Computed values

gaseous GeCl2(NH2)2, name: diaminodichlorogermane
functional: ωB97X-D3(BJ)
distance between the central Ge atom and a coordinating Cl atom: 2.143 Å
distance between the central Ge atom and a coordinating N atom: 1.803 Å
Cl–Ge–Cl angle: 106 deg
smallest angle between Ge–Cl and Ge–N bonds at the same Ge atom: 105 deg
maximum Cl–Ge–N valence angle: 116 deg
N–Ge–N angle: 109 deg

gaseous GeCl(NMe2)2, name: chlorobis(dimethylamido)germanium
functional: ωB97X-D3(BJ)
Ge–Cl separation: 2.201 Å
length of the shortest bond between central Ge and ligand N: 1.835 Å
longest Ge–N distance from the central atom to a ligand: 1.840 Å
smallest angle between Ge–Cl and Ge–N bonds at the same Ge atom: 104 deg
maximum Cl–Ge–N valence angle: 110 deg
N–Ge–N angle: 105 deg

gaseous GeCl(OMe)⁺, doublet, cation of: chloro(methoxo)germanium
functional: ωB97X-D3(BJ)
Ge–Cl separation: 2.073 Å
Ge–O separation: 1.714 Å
Cl-Ge-O bond angle: 113 deg

gaseous GeCl3I, name: trichloroiodogermane
functional: ωB97X-D3(BJ)
distance between the central Ge atom and a coordinating Cl atom: 2.116 Å
Ge–I separation: 2.447 Å
Cl–Ge–Cl angle: 108 deg
smallest angle between Ge–Cl and Ge–I bonds at the same Ge atom: 110 deg
maximum Cl–Ge–I valence angle: 111 deg

gaseous GeCl2(NCMe)⁺, doublet, cation of: (acetonitrile)dichlorogermanium
functional: ωB97X-D3(BJ)
distance between the central Ge atom and a coordinating Cl atom: 2.099 Å
Ge–N separation: 1.982 Å
Cl–Ge–Cl angle: 115 deg
Cl-Ge-N bond angle: 101 deg

gaseous GeCl2
functional: PBE0-D3(BJ)
Ge-Cl bond length (central atom to ligand): 2.182 Å
q_IAO of the central Ge: 0.61 e
atoms-in-molecules (AIM) charge of the central Ge atom: 1.14 e

gaseous GeCl, name: chlorogermylidyne radical
functional: ωB97X-D3(BJ)
Ge–Cl separation: 2.168 Å

gas-phase abstraction from GeCl₂ by atomic hydrogen to form GeCl and HCl
functional: ωB97X-D3(BJ)
Ge–Cl bond distance (reacting bond, first reactant): 2.17 Å
Mayer bond order of the first reactant's reacting germanium–chlorine bond: 1.10
first reactant's Hirshfeld charge on germanium: 0.37 e

GeCl₄ + BH₃ → GeHCl₃ + BH₂Cl TS (ligand exchange, gas phase), on the singlet potential energy surface
functional: ωB97X-D3(BJ)
distance between the Ge and Cl atoms of the bond being broken: 2.36 Å
Mayer bond order of the scissile germanium–chlorine bond: 0.55
distance between the B and H atoms of the bond being broken: 1.27 Å
Mayer bond order of the scissile boron–hydrogen bond: 0.59
Ge-H distance (forming bond): 1.79 Å
MBO(Ge···H) for the bond being formed: 0.35

abstraction saddle point of the gas-phase reaction GeCl₂ + SiH₃ → GeCl + SiH₃Cl, doublet PES
functional: ωB97X-D3(BJ)
distance between the Ge and Cl atoms of the bond being broken: 2.43 Å
Mayer bond order of the scissile germanium–chlorine bond: 0.55
Si-Cl distance (forming bond): 2.33 Å
MBO(Si···Cl) for the bond being formed: 0.65

gaseous GeCl2(CO)⁻, doublet, anion of: carbonyldichlorogermanium
functional: ωB97X-D3(BJ)
distance between the central Ge atom and a coordinating Cl atom: 2.283 Å
Ge–C separation: 2.230 Å
smallest angle between Ge–C and Ge–Cl bonds at the same Ge atom: 92 deg
maximum C–Ge–Cl valence angle: 93 deg
Cl–Ge–Cl angle: 99 deg

gaseous GeCl(NMe2)⁺, doublet, cation of: chloro(dimethylamido)germanium
functional: ωB97X-D3(BJ)
Ge–Cl separation: 2.120 Å
Ge–N separation: 2.061 Å
Cl-Ge-N bond angle: 94 deg

gaseous GeCl3(StBu), name: (tert-butanethiolato)trichlorogermane
functional: ωB97X-D3(BJ)
distance between the central Ge atom and a coordinating Cl atom: 2.122 Å
Ge–S separation: 2.165 Å
smallest angle between two Ge–Cl bonds at the same Ge atom: 106 deg
largest ∠Cl–Ge–Cl: 108 deg
smallest angle between Ge–Cl and Ge–S bonds at the same Ge atom: 105 deg
maximum Cl–Ge–S valence angle: 115 deg

the third transition state in the aqueous cleavage of the Ge-Cl bond of Ge(OH)3-Cl by acid hydrolysis with H3O⁺, 3 further explicit waters, etchant at 1 mol/L, associative path; at this point: Ge-Cl breaks
functional: B3LYP-D4/C-PCM
Ge–Cl_LG distance (LG: leaving group): 2.820 Å
unsigned wavenumber of the imaginary mode: 82 cm-1

abstraction saddle point of the gas-phase reaction GeCl₄ + SiH₃ → GeCl₃ + SiH₃Cl, doublet PES
functional: ωB97X-D3(BJ)
distance between the Ge and Cl atoms of the bond being broken: 2.26 Å
Mayer bond order of the scissile germanium–chlorine bond: 0.81
Si-Cl distance (forming bond): 2.56 Å
MBO(Si···Cl) for the bond being formed: 0.38

bimolecular gas-phase exchange GeCl₄ + AlH(CH₃)₂ → GeHCl₃ + Al(CH₃)₂Cl
functional: ωB97X-D3(BJ)
Ge–Cl bond distance (reacting bond, first reactant): 2.11 Å
Mayer bond order of the first reactant's reacting germanium–chlorine bond: 1.12
first reactant's Hirshfeld charge on germanium: 0.42 e
bond distance d(Al–H) (reactant 2, reacting bond): 1.59 Å
Mayer bond order in reactant 2 of the Al–H bond involved in the reaction: 0.94
Hirshfeld (stockholder) charge of aluminum in the second reactant: 0.55 e

gaseous GeCl2(NMe2)2⁻, doublet, anion of: dichlorobis(dimethylamino)germane
functional: ωB97X-D3(BJ)
distance between the central Ge atom and a coordinating Cl atom: 2.427 Å
distance between the central Ge atom and a coordinating N atom: 1.864 Å
Cl–Ge–Cl angle: 153 deg
smallest angle between Ge–Cl and Ge–N bonds at the same Ge atom: 96 deg
maximum Cl–Ge–N valence angle: 101 deg
N–Ge–N angle: 101 deg

formation of GeCl and SiH₃Cl from GeCl₂ and SiH₃ via gas-phase abstraction
functional: ωB97X-D3(BJ)
Ge–Cl bond distance (reacting bond, first reactant): 2.17 Å
Mayer bond order of the first reactant's reacting germanium–chlorine bond: 1.10
first reactant's Hirshfeld charge on germanium: 0.37 e

gaseous GeCl2(OEt)⁻, singlet, anion of: dichloro(ethoxo)germanium
functional: ωB97X-D3(BJ)
distance between the central Ge atom and a coordinating Cl atom: 2.335 Å
Ge–O separation: 1.826 Å
Cl–Ge–Cl angle: 96 deg
Cl-Ge-O bond angle: 97 deg

gaseous GeCl3(hmds), hmds: bis(trimethylsilyl)amido
functional: PBE0-D3(BJ)
Ge-Cl bond length (central atom to ligand): 2.133 Å
Ge-N bond length (central atom to ligand): 1.794 Å
q_IAO of the central Ge: 1.10 e
atoms-in-molecules (AIM) charge of the central Ge atom: 2.04 e

gaseous GeCl(NH2)3, name: triaminochlorogermane
functional: ωB97X-D3(BJ)
Ge–Cl separation: 2.179 Å
distance between the central Ge atom and a coordinating N atom: 1.815 Å
Cl-Ge-N bond angle: 109 deg
N–Ge–N angle: 110 deg

gaseous GeCl2(OH2)
functional: PBE0-D3(BJ)
Ge-Cl bond length (central atom to ligand): 2.242 Å
Ge-O bond length (central atom to ligand): 2.232 Å
q_IAO of the central Ge: 0.62 e
atoms-in-molecules (AIM) charge of the central Ge atom: 1.18 e

gaseous GeCl(NMe2)3
functional: PBE0-D3(BJ)
Ge-Cl bond length (central atom to ligand): 2.191 Å
r_min(Ge–N), centre to ligand: 1.805 Å
longest Ge–N distance from central atom to ligand: 1.818 Å
q_IAO of the central Ge: 1.25 e
atoms-in-molecules (AIM) charge of the central Ge atom: 2.14 e

the gas-phase insertion GeCl4 + SiF2 → GeCl3SiClF2
functional: ωB97X-D3(BJ)
Ge–Cl bond distance (reacting bond, first reactant): 2.11 Å
Mayer bond order of the first reactant's reacting germanium–chlorine bond: 1.12
first reactant's Hirshfeld charge on germanium: 0.42 e